{"compound": "BiAlSe2", "space_group": "I4/mcm", "method": "DFT-r2SCAN", "density [g/cm³]": 5.97, "energy above competing phases [meV/atom]": 336, "cohesive energy [eV/atom]": 3.16, "states at Fermi level [per eV per atom]": 0.31}
{"compound": "Cs3NiO3", "space_group": "C2/m", "method": "r2SCAN+U", "density [g/cm³]": 5.20, "energy above competing phases [meV/atom]": 9}
{"compound": "Ag3Cd3Ga11Te20", "space_group": "R3", "method": "r2SCAN+rVV10", "density [g/cm³]": 5.87, "energy above competing phases [meV/atom]": 40, "cohesive energy [eV/atom]": 2.97}
{"compound": "inverse perovskite AlCSc3", "method": "DFT-r2SCAN", "density [g/cm³]": 3.16, "energy above competing phases [meV/atom]": -145, "cohesive energy [eV/atom]": 5.35, "states at Fermi level [per eV per atom]": 0.09}
{"compound": "AgO4Ru", "space_group": "I4_1/a", "method": "DFT-r2SCAN", "density [g/cm³]": 5.88, "energy above competing phases [meV/atom]": 16, "cohesive energy [eV/atom]": 4.08}
{"compound": "LaO6Ta2", "space_group": "P4/mmm", "method": "DFT-r2SCAN", "density [g/cm³]": 7.91, "energy above competing phases [meV/atom]": 39, "cohesive energy [eV/atom]": 7.35, "states at Fermi level [per eV per atom]": 0.36}
{"compound": "Cl2SSc2", "space_group": "P-31m", "method": "DFT-r2SCAN", "density [g/cm³]": 2.98, "cohesive energy [eV/atom]": 4.94, "states at Fermi level [per eV per atom]": 0.256}
{"compound": "AlNiSc2", "space_group": "Fm-3m", "method": "DFT-r2SCAN", "density [g/cm³]": 4.12, "energy above competing phases [meV/atom]": 107, "cohesive energy [eV/atom]": 4.49, "states at Fermi level [per eV per atom]": 0.54}
{"compound": "LiBC (lithium borocarbide)", "space_group": "P6_3/mmc", "method": "DFT-r2SCAN", "density [g/cm³]": 2.17, "energy above competing phases [meV/atom]": -87, "cohesive energy [eV/atom]": 5.58}
{"compound": "Si6TaW2", "space_group": "C222", "method": "DFT-r2SCAN", "density [g/cm³]": 9.69, "energy above competing phases [meV/atom]": 55, "cohesive energy [eV/atom]": 6.06, "states at Fermi level [per eV per atom]": 0.21}
{"compound": "Hg8Te", "space_group": "P4/m", "method": "r2SCAN+rVV10", "density [g/cm³]": 11.98, "cohesive energy [eV/atom]": 0.93, "states at Fermi level [per eV per atom]": 0.34}
{"compound": "AlTc2Ti", "space_group": "Fm-3m", "method": "DFT-r2SCAN", "density [g/cm³]": 7.83, "energy above competing phases [meV/atom]": 113, "cohesive energy [eV/atom]": 5.61, "states at Fermi level [per eV per atom]": 1.19}
{"compound": "O6Tm3Y", "space_group": "Ibca", "method": "DFT-HSE06", "density [g/cm³]": 8.08, "energy above competing phases [meV/atom]": 2}
{"compound": "SrB2O4 (strontium metaborate)", "space_group": "P2_1/c", "method": "DFT-r2SCAN", "density [g/cm³]": 3.35, "cohesive energy [eV/atom]": 6.56}
{"compound": "MnSc", "space_group": "P4/mmm", "method": "DFT-r2SCAN", "density [g/cm³]": 4.27, "energy above competing phases [meV/atom]": 55, "cohesive energy [eV/atom]": 3.68, "states at Fermi level [per eV per atom]": 0.76}
{"compound": "BY", "space_group": "R-3m", "method": "r2SCAN+rVV10", "density [g/cm³]": 4.85, "energy above competing phases [meV/atom]": 60, "cohesive energy [eV/atom]": 5.75}
{"compound": "Sc6Se8Y", "space_group": "Fm-3m", "method": "DFT-PBEsol", "density [g/cm³]": 5.24, "energy above competing phases [meV/atom]": 21, "states at Fermi level [per eV per atom]": 0.45}
{"compound": "WO3 (tungsten trioxide)", "space_group": "P6", "method": "DFT-r2SCAN", "density [g/cm³]": 6.73, "energy above competing phases [meV/atom]": 10, "cohesive energy [eV/atom]": 6.43, "measured": "WO3 (P21/c): density 7.3 g/cm³, cohesive energy 2439.8 kJ/mol, or 6.3217 eV per atom (standard enthalpy of atomisation at 298 K)"}
{"compound": "AlBe4Pt", "space_group": "R-3m", "method": "DFT-r2SCAN", "density [g/cm³]": 7.20, "energy above competing phases [meV/atom]": 61, "cohesive energy [eV/atom]": 4.50, "states at Fermi level [per eV per atom]": 0.16}
{"compound": "MgNaScSe2Te", "space_group": "Imm2", "method": "DFT-r2SCAN", "density [g/cm³]": 4.41, "energy above competing phases [meV/atom]": 90, "cohesive energy [eV/atom]": 3.85}
{"compound": "Cu6In3Lu2O12Sc", "space_group": "P-31m", "method": "r2SCAN+U", "density [g/cm³]": 6.58, "energy above competing phases [meV/atom]": 17}
{"compound": "ThRhPd2", "space_group": "Pmma", "system": "no spin", "method": "r2SCAN+rVV10", "density [g/cm³]": 12.78, "cohesive energy [eV/atom]": 6.14, "states at Fermi level [per eV per atom]": 0.549}
{"compound": "BrK3SSeTe", "space_group": "Pm", "method": "DFT-r2SCAN", "density [g/cm³]": 3.00, "energy above competing phases [meV/atom]": 53, "cohesive energy [eV/atom]": 2.87}
{"compound": "ScB (scandium monoboride)", "space_group": "Cmcm", "method": "r2SCAN+rVV10", "density [g/cm³]": 3.47, "cohesive energy [eV/atom]": 5.85, "states at Fermi level [per eV per atom]": 0.501}
{"compound": "TcC", "space_group": "Pm-3m", "method": "DFT-r2SCAN", "density [g/cm³]": 7.98, "cohesive energy [eV/atom]": 6.33, "states at Fermi level [per eV per atom]": 0.587}
{"compound": "Bi2RuTe4", "space_group": "R-3m", "method": "r2SCAN+rVV10", "density [g/cm³]": 8.18, "energy above competing phases [meV/atom]": 198, "cohesive energy [eV/atom]": 3.23}
{"compound": "Ir3KNi2S8", "space_group": "C2/m", "method": "DFT (LDA)", "density [g/cm³]": 6.94, "energy above competing phases [meV/atom]": 109, "states at Fermi level [per eV per atom]": 0.45}
{"compound": "KTe2", "space_group": "Immm", "method": "r2SCAN+rVV10", "density [g/cm³]": 4.37, "energy above competing phases [meV/atom]": 51, "cohesive energy [eV/atom]": 2.63, "states at Fermi level [per eV per atom]": 0.28}
{"compound": "S2SeZn", "space_group": "Ama2", "method": "DFT-r2SCAN", "density [g/cm³]": 3.71, "energy above competing phases [meV/atom]": 155, "cohesive energy [eV/atom]": 2.81}
{"compound": "AlO6Ta3", "space_group": "P6_322", "method": "DFT-r2SCAN", "density [g/cm³]": 10.12, "energy above competing phases [meV/atom]": 127, "cohesive energy [eV/atom]": 7.13}
{"compound": "AcBe2O5Sm", "space_group": "C2", "method": "DFT-r2SCAN", "density [g/cm³]": 7.66, "energy above competing phases [meV/atom]": 26}
{"compound": "LaAlWO6", "space_group": "P312", "method": "DFT-r2SCAN", "density [g/cm³]": 6.43, "energy above competing phases [meV/atom]": 41, "cohesive energy [eV/atom]": 6.69}